First-principles data

1. In2Al2PSb3 [R3m], on the lattice of In2Al2AsSb3: r2SCAN computed band gap 0.00 eV
2. Co$_3$NiSi$_8$ [C2/m, monoclinic], -2.4% axial strain in the [001] direction: PBEsol computed band gap 0.00 eV
3. ordered Sn$_{0.0625}$Ge$_{0.0625}$Si$_{0.875}$ [P-42m, tetragonal], +4.5% [001] uniaxial strain, lateral dimensions fixed: HSE06@PBE computed band gap 0.79 eV
4. Ce$_3$ZrO$_8$ [P4/mmm, tetragonal]: r2SCAN computed band gap 2.14 eV
5. ZrSn3S8 [R-3m], +3% biaxial strain in the (0001) plane: PBEsol computed band gap 0.52 eV
6. ordered Zr$_{0.25}$Ti$_{0.75}$O$_2$ [P2/m, monoclinic], ε$_{biax}$ = -3% in the (010) plane, all other strains zero: HSE06 computed band gap 3.69 eV
7. beta′-MgAg, under biaxial strain of -1.5% in the (001) plane: PW91 computed band gap 0.00 eV; vs measured: unstrained MgAg (Pm-3m): band gap = 0 eV (metallic, no gap)
8. GeBiSbTe₄, 2D sheet, +1.2% biaxial strain in its plane: RPBE computed band gap 0.23 eV
9. ordered Zr$_{0.5}$Ti$_{0.5}$GeSi [F222, orthorhombic]: r2SCAN computed band gap 0.00 eV
10. CdHgZn2S4 [P3m1]: PBEsol computed band gap 0.68 eV
11. RbCuO [I4/mmm, tetragonal]: HSE06+D3(BJ) computed band gap 2.83 eV
12. MgCuPI [P4/mmm, tetragonal]: PBE computed band gap 0.00 eV
13. SnSi$_5$C$_6$ [R3, rhombohedral]: r2SCAN computed band gap 2.76 eV
14. NbTi3Si3Ge [Pm], -1% uniaxial strain along [100]: PBEsol computed band gap 0.00 eV
15. SrAl$_2$Te$_4$ [I422, tetragonal]: HSE06@PBE computed band gap 1.90 eV
16. ordered Ga$_{0.8}$Al$_{0.2}$As$_{0.2}$P$_{0.2}$Sb$_{0.6}$ [Cm, monoclinic], +1.5% axial strain in the [001] direction: PBE (remark: doubtful: the gap is so narrow that the bands may be crossed or inverted) computed band gap 0.06 eV